Calculated properties

Within r2SCAN+rVV10, Au3Te6Se4 [P-1] is found to have a formation energy of -0.10 eV per atom.
Ba3FeNb2O9 [P-3m1] was studied in r2SCAN, where its volume equals 13.7 Å³ per atom.